First-principles data

At the r2SCAN level, a (011)-oriented surface of lanthanum nickel dicarbide (LaNiC$_{2}$) in #38 (outermost layer half a layer of La, subsurface C and, on the other side, outermost layer half a layer of La, subsurface Ni) shows a mean E$_{surf}$ of 1.58 J m-2 and a mean tensile surface stress averaged over in-plane directions of 0.3 N/m. At the r2SCAN level, a (0001)-oriented surface of Mg$_{6}$ScCa in #187 (outermost layer CaMg$_{3}$, subsurface ScMg$_{3}$ and, on the other side, outermost layer ScMg$_{3}$, subsurface CaMg$_{3}$) shows a mean E$_{surf}$ of 0.73 J m-2 and a mean tensile surface stress averaged over in-plane directions of 0.9 N/m. At the r2SCAN level, a (100)-oriented surface of CoFe$_{6}$Si in #123 (outermost layer Fe$_{3}$Si, subsurface Fe$_{3}$Co and, on the other side, outermost layer Fe$_{3}$Co, subsurface Fe$_{3}$Si) shows a mean E$_{surf}$ of 2.37 J m-2 and a mean tensile surface stress averaged over in-plane directions of 2.2 N/m. According to r²SCAN+rVV10, a (110)-oriented surface of InCd$_{2}$AgSe$_{4}$ in #121 (outermost layer Cd$_{2}$Se$_{2}$, subsurface AgInSe$_{2}$ and, on the other side, outermost layer AgInSe$_{2}$, subsurface Cd$_{2}$Se$_{2}$) has a mean E$_{surf}$ of 0.47 J m-2 and a mean tensile surface stress averaged over in-plane directions of 0.4 N/m. At the r2SCAN level, a (0001)-oriented surface of Zn$_{6}$La$_{2}$Ge$_{3}$ in #189 (outermost layer Zn$_{3}$Ge$_{3}$, subsurface La$_{2}$Zn$_{3}$ and, on the other side, outermost layer La$_{2}$Zn$_{3}$, subsurface Zn$_{3}$Ge$_{3}$) shows a mean E$_{surf}$ of 1.24 J m-2 and a mean tensile surface stress averaged over in-plane directions of 1.6 N/m. According to r²SCAN+U, a (001)-oriented surface of MoGaMgO$_{4}$ in #74 (outermost layer Mg$_{2}$O$_{4}$, subsurface Ga and, on the other side, outermost layer Ga, subsurface Mo$_{2}$O$_{4}$) has a mean E$_{surf}$ of 1.75 J m-2, an occupied surface-state energy relative to the VBM of 0.46 eV, a lowest empty surface level below the bottom of the conduction band of 0.66 eV and a mean tensile surface stress averaged over in-plane directions of 0.0 N/m. At the r2SCAN level, a (100)-oriented surface of Al$_{4}$CoLa in #51 (outermost layer half a layer of Al, subsurface Al and Al and, on the other side, outermost layer half a layer of Al, subsurface LaCoAl) shows a mean E$_{surf}$ of 1.64 J m-2 and a mean tensile surface stress averaged over in-plane directions of 1.1 N/m. According to r2SCAN, the (100) surface of VMn in Pm-3m (ending in Mn over V and, on the other side, ending in V over Mn) has a mean E$_{surf}$ of 2.25 J m-2 and a mean tensile surface stress averaged over in-plane directions of 1.1 N/m. According to r2SCAN, a (0001)-oriented surface of Al$_{3}$Hf$_{5}$N in #193 (outermost layer Hf$_{2}$N, subsurface Hf$_{3}$Al$_{3}$ and, on the other side, outermost layer Hf$_{3}$Al$_{3}$, subsurface Hf$_{2}$N) has a mean E$_{surf}$ of 2.24 J m-2 and a mean tensile surface stress averaged over in-plane directions of 0.9 N/m. According to r2SCAN, a (001)-oriented surface of Y$_{3}$LaO$_{6}$ in #5 (outermost layer YO$_{2}$, subsurface YO and, on the other side, outermost layer Y, subsurface O) has a mean E$_{surf}$ of 1.16 J m-2, an occupied surface-state energy relative to the VBM of 0.26 eV, a lowest empty surface level below the bottom of the conduction band of 0.68 eV and a mean tensile surface stress averaged over in-plane directions of 0.6 N/m. According to r2SCAN, the (101) surface of ErZn12 in I4/mmm (ending in Zn over 4 Zn and, on the other side, ending in Zn over ErZn4) has a mean E$_{surf}$ of 1.08 J m-2 and a mean tensile surface stress averaged over in-plane directions of 0.7 N/m. According to r2SCAN, a (10$\bar{1}$1)-oriented surface of Al$_{2}$Ti$_{6}$N in #164 (outermost layer TiAl, subsurface N and, on the other side, outermost layer 2 Ti, subsurface 2 Ti) has a mean E$_{surf}$ of 2.28 J m-2 and a mean tensile surface stress averaged over in-plane directions of 1.5 N/m. According to r2SCAN, the (001) surface of La2RuRh3P4 in P-4m2 (ending in half a plane of La over Rh and, on the other side, ending in half a plane of La over P) has a mean E$_{surf}$ of 1.54 J m-2 and a mean tensile surface stress averaged over in-plane directions of 1.2 N/m. According to r2SCAN, a (11$\bar{2}$1)-oriented surface of RhScGe in #189 (outermost layer 2 Ge, subsurface 2 Sc and, on the other side, outermost layer RhGe, subsurface Sc) has a mean E$_{surf}$ of 1.60 J m-2 and a mean tensile surface stress averaged over in-plane directions of 1.4 N/m. According to r2SCAN, the (001) surface of ScRu2Al in P4/mmm (ending in ScAl over 2 Ru and, on the other side, ending in 2 Ru over ScAl) has a mean E$_{surf}$ of 2.24 J m-2 and a mean tensile surface stress averaged over in-plane directions of -0.2 N/m. At the r2SCAN level, the (110) surface of Ta2As in Pnnm (ending in Ta2As over Ta and, on the other side, ending in As over Ta) shows a mean E$_{surf}$ of 1.92 J m-2 and a mean tensile surface stress averaged over in-plane directions of 3.0 N/m. According to r2SCAN, a (110)-oriented surface of NiIr$_{2}$Si in #140 (outermost layer 2 Ni, subsurface Ir and, on the other side, outermost layer Ir, subsurface Ir$_{2}$Si$_{2}$) has a mean E$_{surf}$ of 2.83 J m-2 and a mean tensile surface stress averaged over in-plane directions of 1.4 N/m. At the r2SCAN level, a (100)-oriented surface of Ga$_{6}$NiCa in #123 (outermost layer CaNiGa$_{2}$, subsurface 4 Ga and, on the other side, outermost layer 4 Ga, subsurface CaNiGa$_{2}$) shows a mean E$_{surf}$ of 0.96 J m-2 and a mean tensile surface stress averaged over in-plane directions of 1.9 N/m. According to r2SCAN, the (100) surface of Pt12Si5 in I4/m (ending in Si over Pt and, on the other side, ending in Pt over Si) has a mean E$_{surf}$ of 1.58 J m-2 and a mean tensile surface stress averaged over in-plane directions of 2.6 N/m. At the r2SCAN level, a (0001)-oriented surface of Zr$_{4}$AlN$_{3}$ in #194 (outermost layer Zr, subsurface N, Zr and N and, on the other side, outermost layer Al, subsurface Zr) shows a mean E$_{surf}$ of 2.23 J m-2 and a mean tensile surface stress averaged over in-plane directions of 1.8 N/m. At the r2SCAN level, a (10$\bar{1}$1)-oriented surface of CoFe$_{3}$Si$_{4}$ in #146 (outermost layer Fe, subsurface Si and FeSi and, on the other side, outermost layer Fe, subsurface Si and CoSi) shows a mean E$_{surf}$ of 2.15 J m-2 and a mean tensile surface stress averaged over in-plane directions of 1.6 N/m. At the r2SCAN level, a (101)-oriented surface of orthorhombic Zn$_{2}$BaAs$_{2}$ (outermost layer As, subsurface Zn) shows a mean E$_{surf}$ of 0.72 J m-2 and a mean tensile surface stress averaged over in-plane directions of 0.3 N/m. At the r2SCAN level, a (100)-oriented surface of CsCl-type TlSm (outermost layer Sm, subsurface Tl and, on the other side, outermost layer Tl, subsurface Sm) shows a mean E$_{surf}$ of 1.12 J m-2 and a mean tensile surface stress averaged over in-plane directions of 0.6 N/m. At the r2SCAN level, the (110) surface of Ba9In4 in I4/m (ending in In over Ba and, on the other side, ending in Ba over Ba) shows a mean E$_{surf}$ of 0.44 J m-2 and a mean tensile surface stress averaged over in-plane directions of 0.6 N/m.